Calculations on an ordered monolayer of C6H6O (R-OH → RO* + H*, R = phenyl, H* on a surface anion) on bare MgO(100) with optB88-vdW on rev-vdW-DF2 geometries (remark: this kind of calculation missed its lab check; at one density or more, protons moved, so the layer isn't quite the equation's product) yield a molecular areal density of lowest energy per molecule (candidates 3.25, 3.79 and 4.55) of 3.25 molecules/nm².
With r²SCAN with half a core hole, we obtain for an O atom (neighbours Zn at 1.99 Å (which has 4 O), Zn at 2.09 Å (4 O), In at 2.10 Å (5 O), In at 2.25 Å (6 O); 1.68 Å from the defect) at an O vacancy (charge +2; the missing O was bonded to 2 In and 2 Zn; nearest metals Zn at 1.9 Å, In at 1.9 Å, Zn at 2.0 Å, In at 2.5 Å and Zn at 3.0 Å) in amorphous ternary oxide containing indium and zinc in a mole ratio of 1 to 2 (1 eV broadening, energy scale calibrated to ZnO's measured peak) (remark: not checked against measurements; a learned potential made the glass) an O K-edge absorption cross section at the 1st of 4 peaks of 1.01 Mb, an O K-edge absorption cross section at the 2nd of 4 peaks of 0.83 Mb, an O K-edge XANES intensity at the top of peak 3 of 4 (as a cross section) of 0.61 Mb and a photoabsorption cross-section σ at O K-edge peak 4 of 4 of 0.51 Mb.
Calculations on a C atom (in C14H18Ru; bonded to 3 H and C; one of 2 alike) of reacted Ru(EtCp)2 (rearranged) on bare (0001)-oriented ruthenium surface (coverage 0.99 per nm²) with r²SCAN ΔSCF on r²SCAN+rVV10 geometries (remark: not checked against measurements; other products may be lower) yield an initial-state part of the C 1s shift (relative to C bonded to 3 H and C in gaseous Ru(EtCp)2, after adding the adsorbate-free surface's work function) of 1.48 eV.
With RPBE on rescaled r²SCAN geometries, we obtain for Br trapped at a vacancy in Pt [Fm-3m] (Br next to 12 Pt) (remark: not checked against measurements; run without spin, though r2SCAN would give the crystal moments; the small cell strains the interstitial, raising its energy) a binding energy E_b between the vacancy and the Br interstitial (zero-point vibrations omitted, positive if binding is favourable) of 4.16 eV and an energy released when the vacancy captures an interstitial Br atom (positive if exothermic, with r²SCAN zero-point correction) of 4.20 eV.
With r2SCAN meta-GGA, we obtain for Te replacing O in ZnO (net spin 0 μB at charge +2 and 1 μB at charge +1) (remark: one vibration describes it poorly; one charge would lose its carrier to a band; such values missed their lab check) an effective mode energy in charge state +2, one-dimensional +2/+1 configuration coordinate of 30 meV and an effective mode energy in charge state +1, one-dimensional +2/+1 configuration coordinate of 27 meV.
With HSE06 on r²SCAN geometries, we obtain for an O atom (bonded to 4 In at 2.10 to 2.48 Å) in In₂O₃ in the amorphous state (defect-free, quenched sample 5) (remark: such values missed their lab check; a learned potential made the glass) a ¹⁷O quadrupolar coupling constant C_Q of -3.18 MHz.
With r²SCAN+rVV10, we obtain for the reaction O-V(NMe2)3* → O-VH(NMe2)2* + MeN=CH2 (β-hydride elimination; following O-H* + V(NMe2)4 → O-V(NMe2)3* + HNMe2; the grafted V is bonded to one O of the surface) on α-cristobalite SiO2(101) with 4.9 single silanols per nm² (1.63 nm² cell) (remark: not checked against measurements; the initial surface has a lower form; the reference surface isn't in its lowest form) a ΔE to the non-interacting products (reaction energy) of 2.21 eV, a reaction energy to infinitely separated products (best site among those sampled) of 2.10 eV and a surface reaction energy excluding product desorption of 1.30 eV.
With HSE06 ΔSCF on r²SCAN+rVV10 geometries, we obtain for a Cl atom (in ClF2; bonded to 2 F, and to O of the surface) of reacted ClF3 (split into ClF2 (on O) and F (on Hf)) on fluorinated monoclinic HfO2(001), with 7.6 bridging F per nm² (coverage 0.95 per nm²) (remark: its lab check passed, but had no case like this; one of several forms of this termination; the surface is metastable, as it has a lower form; other products may be lower; less sure, as electrons probably drifted into a level that the hole pulls down) an E_B(Cl 2p3/2) (adsorbate-free surface E_vac = 0, calibrated to one experimental line) of 210.72 eV.
With HSE06 on r²SCAN geometries, we obtain for an O atom (bonded to 4 In; 3.53 Å from the defect) at interstitial H (charge +1; as a hydroxyl; nearest metals In at 2.5 Å, In at 2.7 Å, In at 2.7 Å, In at 2.8 Å and In at 2.9 Å) in amorphous ternary oxide containing indium and gallium in a mole ratio of 2 to 1 (remark: such values missed their lab check; a learned potential made the glass) a ¹⁷O quadrupolar coupling constant C_Q of 2.26 MHz.
With HSE06 hybrid DFT, we obtain for In on Si's site next to Te on Si's site in diamond cubic Si [Fd-3m] (charge 0, spin 1/2, about C3v symmetry, nucleus: Si with 4 Si at 2.35 to 2.36 Å, 3.63 Å from the atom with the most spin, mean of 6 alike) (remark: the cell is far too small for this state) an integrated spin magnetization in the atom's Voronoi volume of 0.012 electrons, a spin-up minus spin-down s occupation in the atom's PAW sphere of 0.001 electrons and a d-orbital spin population in the atom's PAW sphere of 0.001 electrons.
With B3LYP-D4/C-PCM, we obtain for the first transition state in the aqueous cleavage of the Si-N bond of Si(NH2)(OH)2-NH2 (a cluster model of silicon nitride) by OH⁻ with N(CH3)4⁺ (3 further explicit waters, etchant at 1 mol/L, its parts already together, associative path; at this point: Si-O forms and H transfer) a silicon–nitrogen separation along the bond to the leaving group of 1.714 Å, an imaginary frequency magnitude of 135 cm⁻¹, a Si-O distance (forming bond) of 2.538 Å and a bond angle between the attacking and departing groups of 79 deg.
Calculations on Sb impurity in TiSi₂ [Cmcm] (rich limits set by the pure elements or spontaneous vacancies, ignoring other compounds) with r2SCAN meta-GGA (remark: not checked against measurements) yield an activation energy for interstitial diffusion at equilibrium under Ti-rich conditions, referenced to the most stable site of 7.74 eV and an activation energy for interstitial diffusion at equilibrium under Si-rich conditions, referenced to the most stable site of 7.03 eV.
With r²SCAN ΔSCF on HSE06 geometries, we obtain for a Si atom (bonded to 2 O at 1.63 to 1.64 Å and 2 Si at 2.33 Å; bonded to the added O; 0.6 Å into the Si from the interface) at a Si dangling bond (backed by two Si and one O) with added OH (charge 0; 0.4 Å into the amorphous HfO2 from the interface) in a stack of HfO₂ film on the Si(001) substrate (remark: atoms' shifts narrowly missed their lab check; one small model of the interface; the frozen core made Si's shifts 12% too large in test molecules) a Si 2p core-level shift relative to the mean binding energy inside defect-free Si of 1.34 eV.
With DFT (PBEsol), we obtain for the band of the C-H stretch of CH3 bonded to N (the highest in wavenumber of 3 such; one mode per cell) at the reacting site after the step O-H* + Hf(NMe2)4 → O-Hf(NMe2)3* + HNMe2 on AlN(10-10) with 1 ML OH atop surface Al and 1 ML H atop surface N (one per site) (0.9 nm² cell) (remark: the product may have lower forms) a harmonic vibrational frequency of 2992 cm⁻¹.
Calculations on gaseous HfH3 (name: hafnium trihydride) with CCSD(T)//ωB97X-D3(BJ) (remark: a ground state's spin is unsure; spin-contaminated) yield an EA_adiab of 0.63 eV.
With G0W0@ωB97X-D3(BJ)//ωB97X-D3(BJ), we obtain for gaseous Sc(MeCp)2 (name: bis(methylcyclopentadienyl)scandium) (remark: not checked against measurements) an IE of occupied level 7, numbered from the top with degenerate levels merged of 12.2 eV, an IE of occupied level 8, numbered from the top with degenerate levels merged of 12.5 eV, an IE of occupied level 9, numbered from the top with degenerate levels merged of 13.0 eV, an IE of occupied level 10, numbered from the top with degenerate levels merged of 13.2 eV, an IE of occupied level 11, numbered from the top with degenerate levels merged of 14.4 eV and an IE of occupied level 12, numbered from the top with degenerate levels merged of 14.6 eV.